Q: What does r2SCAN give for Al2SSeTe [Cm, monoclinic]?
A: The lowest optical phonon frequency at Γ (imaginary shown as negative) is 59.35 cm⁻¹, the average κL at 300 K is 8.834 W m⁻¹ K⁻¹ and the isotopically pure lattice thermal conductivity κ_pure at 300 K, averaged over x, y and z is 9.236 W m⁻¹ K⁻¹.

Q: What does r²SCAN+rVV10 give for Pt3S4Se2 [P3m1]?
A: The lowest optical phonon frequency at Γ (imaginary shown as negative) is 26.63 cm⁻¹.

Q: What does HSE06 give for SrCu4Ag [F-43m]?
A: The calculated bandgap energy is 0.00 eV.

Task: estimate the HISS result for CaCuRuGe2 [I-4m2].
Answer: calculated bandgap energy 0.00 eV

Q: What does HSE06 give for VRh3 [Pm-3m] (-1.2% uniaxial strain along [001]) (remark: without LO-TO splitting)?
A: The top zone-centre optical mode is 254 cm⁻¹.

Task: estimate the PBEsol result for O3ScY [R3c, rhombohedral].
Answer: volume per atom 12.6 Å3/atom

Q: What does LDA give for HfSn4S6Se4 [P3m1] (-0.75% biaxial strain in the (0001) plane)?
A: The calculated bandgap energy is 0.18 eV.

Task: estimate the PET-OMat-S (machine-learned potential) result for InGaAlAs3 [P63mc].
Answer: elastic stiffness constant C44 27.56 GPa, polycrystalline Poisson's ratio ν (Hill average) 0.263, empirical-model Hv 4.856 GPa, vL (polycrystal) 4.605 km s⁻¹, polycrystalline shear wave velocity 2.611 km s⁻¹ and Debye temperature derived from elastic moduli 293.3 K

Q: What does HISS give for SnCGeSi5 [Pmm2]?
A: The B0 is 102 GPa.

Q: What does PBEsol give for BaCuSn3 [I4mm, tetragonal]?
A: The formation enthalpy is -0.46 eV/atom.

Task: estimate the r2SCAN result for CuPt3 [I4/mmm, tetragonal].
Answer: calculated density 18.63 g/cm3, nearest-neighbor distance averaged over all atoms 2.733 Å, lattice parameter a 3.870 Å, unit-cell edge length c 7.723 Å and mean distance d_avg of the 12 nearest atoms from the Pt site 2.734 Å

Task: estimate the HSE06 result for Na2BaSrBi2 [P-4m2].
Answer: calculated bandgap energy 1.14 eV